DFT results

Zr₂Zn [I4/mmm]
functional: GGA-PBEsol
bulk modulus: 106 GPa

CuPdO₂ [Pmna]
functional: r2SCAN+U
calculated least direct gap: 1.53 eV

TiAu₄ [I4/m]
functional: r²SCAN
energy of formation: -0.31 eV/atom

ThRuP₈ [P-31c], substitutional La on the Th site (La_Th)
functional: a hydrogen-like model (on r2SCAN's band mass)
remark: a hydrogen-like estimate
defect's acceptor level, above the valence-band top: 0.02 eV
defect's deepest level, from the nearer band edge: 0.02 eV